Computed values

r²SCAN+rVV10 gives Ta$_{3}$Nb$_{3}$Mo$_{2}$WMn$_{3}$ in #44 a V/N of 15.4 A^3/atom.
DFT-PBEsol predicts that ZnCdAl3GaO8 in P-1 has an E$_{f}$ of -2.23 eV per atom.
PET-MAD-S 1.6 (machine-learned potential) gives Rb2AgRhH6 in P-3m1 a second-order elastic constant C$_{44}$ of 6.99 GPa and a Voigt-Reuss-Hill Poisson ratio ν$_{VRH}$ of 0.261.
optPBE-vdW gives Hg$_{3}$ZnSe$_{2}$Te$_{2}$ in #160 (remark: without LO-TO splitting) a highest-frequency Γ mode without LO–TO splitting of 169 cm-1.
DFT-r2SCAN predicts that Pb5S4Se in R-3m (remark: without LO-TO splitting) has a highest-frequency Γ mode without LO–TO splitting of 233 cm-1.
r²SCAN+rVV10 gives TaNb$_{2}$Ru in #216 an E$_{f}$ of -0.26 eV per atom.
DFT-PBEsol predicts that WSe2O in P4/mmm (remark: doubtful: the cell and its end members may not have kept one structure) has a mixing enthalpy with respect to Pm-3m WO$_{3}$ and Pm-3m WSe$_{3}$ of -31.92 meV atom⁻¹.
DFT-PBEsol gives NaLiCdO$_{2}$ in #156 (-1.5% biaxial strain in the (11-20) plane) a calculated direct band gap of 0.993 eV.